Crystal & Space group & Case & Method & Remark & Result \\
\hline
4H-ZnS & - & -3% strain along [1$\bar{1}$00], no Poisson relaxation & PET-MAD-S 1.6 (machine-learned potential) & - & strain-induced change in total energy 6.937 meV atom⁻¹; uniaxial stress (+ tensile, − compressive) -3.849 GPa \\
cubic InCuIrTi & F$\bar{4}$3m & (111) in-plane biaxial strain of -1.6% & MACE-MPA-0 (machine-learned potential) & - & strain-induced change in total energy 6.053 meV atom⁻¹; mean biaxial stress (tension positive) -3.744 GPa \\
tetragonal CuPt$_5$Co$_4$ & P4/mmm & (001) biaxial strain, ε$_∥$ = +3%, ε$_⊥$ = 0 & MACE-MPA-0 (machine-learned potential) & - & strain-induced change in total energy 34.67 meV atom⁻¹; mean biaxial stress (tension positive) 12.50 GPa \\
tetragonal MoNb$_7$ & P4/mmm & (110) in-plane biaxial strain of +1.5% & PBEsol & doubtful & strain-induced change in total energy 4.127 meV atom⁻¹ \\
orthorhombic Ga$_6$AsP$_5$ & C222 & +0.8% uniaxial strain parallel to [010] & PBEsol & - & strain-induced change in total energy 0.351 meV atom⁻¹; uniaxial stress (+ tensile, − compressive) 0.764 GPa \\
AgPtCuAl5 & P4mm & -0.75% uniaxial strain along [001] & EAM (force field) & doubtful: it relaxed to a cell whose proportions differ from the given one's by over 8% & strain-induced change in total energy 0.166 meV atom⁻¹; uniaxial stress (+ tensile, − compressive) -0.463 GPa \\
body-centered cubic Pb & - & +1% strain along [001], no Poisson relaxation & MEAM (force field) & - & strain-induced change in total energy 0.439 meV atom⁻¹; uniaxial stress (+ tensile, − compressive) 0.504 GPa \\
tetragonal SnPb$_4$STe$_4$ & I4/mmm & -2.4% uniaxial strain parallel to [001] & LDA & - & strain-induced change in total energy 8.739 meV atom⁻¹; uniaxial stress (+ tensile, − compressive) -3.930 GPa \\